compound  symmetry  system  functional  volume [Å^3/atom]
monoclinic ordered YTa$_{0.5}$Nb$_{0.5}$O$_{4}$  No. 3  under 4 GPa pressure  DFT-PBE  12.2